crystal	symmetry	system	lab value	functional	remark	result
B3PAsSb	Cm	-	-	r2SCAN	-	average of the 4 shortest interatomic distances from the B site 2.107 Å
half-Heusler TiNiSn	F-43m	-	-	LDA	-	calculated lowest direct band-gap energy E_dir 1.199 eV
yttrium scandium gallium nitride (YSc2GaN4)	Cmmm	-	-	PET-OMat-S (machine-learned potential)	-	isotropic shear modulus μ (Hill approximation) 101.5 GPa; aggregate Young's modulus Y (VRH) 254.8 GPa; Poisson's ratio (Hill) 0.256; vL (polycrystal) 7.645 km s⁻¹; transverse elastic wave velocity in the polycrystal 4.380 km s⁻¹; Debye temperature from elastic constants 633.6 K
intermetallic AuIn2	P4/mmm	-	AuIn2 (Fm-3m): resistivity 6.3 μΩ cm (273 K)	r2SCAN	doubtful	phonon-limited basal-plane resistivity at 300 K 19.49 micro-ohm cm
intermetallic Hf2AgNi3Al2	P-4m2	-	-	optB86b-vdW	-	D(E) averaged from about 0.2 eV below to about 0.2 eV above EF 0.636 states/eV per atom
GaGeBi	R-3m	-	-	MACE-MPA-0 (machine-learned potential)	without LO-TO splitting	highest Γ-point phonon frequency 214 cm^-1
intermetallic Fe7Al2	P-3m1	under 3 GPa	-	r2SCAN	-	dilatation ΔV/V -1.836 %
lead tin selenide (Pb3SnSe4)	Cmmm	-	-	optB88-vdW	-	average volume per atom 30 Å³/atom
SrTiN2	P4/nmm	-	-	r2SCAN	-	average volume per atom 15 Å³/atom
Y2S2Te	Immm	-	-	HSE06	-	calculated electronic band gap 2.6 eV
Ca2LaGaN	P4/mmm	-	-	PBEsol	-	ρλ perpendicular to the c-axis 16.82 10⁻¹⁶ Ω m²; c-axis resistivity–mean free path product 22.10 10⁻¹⁶ Ω m²; Poisson's ratio (Hill) 0.236; vL (polycrystal) 5.066 km s⁻¹; transverse elastic wave velocity in the polycrystal 2.977 km s⁻¹; Debye temperature from elastic constants 345.2 K
magnesium tantalum oxide (Mg4Ta2O9)	P63/m	-	-	PBEsol	-	E_form -2.8 eV atom⁻¹